DFT results

Crystal & System & Functional & Net spin on the atom (in its Voronoi cell) [electrons] & Net s spin on the atom (in its PAW sphere) [electrons] & Net p spin on the atom (in its PAW sphere) [electrons] & Net d spin on the atom (in its PAW sphere) [electrons] \\
\hline
ZnO & Bi atom occupying a Zn lattice site, charge +2, spin 1/2, about C3v symmetry, nucleus: Bi with 4 O at 2.10 to 2.11 Å, part of the defect, 2.1 Å from the atom with the most spin & HSE & 0.140 & 0.166 & -0.075 & -0.001 \\